Simulation summary

| Crystal | Space group | Functional | Calculated minimum direct band gap [eV] | Calculated energy gap including spin-orbit interaction [eV] | Calculated Eg^dir (with SOC) [eV] |
|---|---|---|---|---|---|
| barium lead oxide Ba3PbO4 | C2/m, #12 | HSE06 | 3.86 | 3.14 | 3.46 |
| RbKPbS2 | C2/m | HSE06 | 1.92 | 1.55 | 1.86 |
| magnesium zinc telluride MgZnTe2 | Cm, #8 | HSE06 | 2.53 | 2.24 | 2.24 |
| barium calcium tungsten nitride BaCa2WN4 | Pmn21, #31 | HSE06 | 3.60 | 3.56 | 3.59 |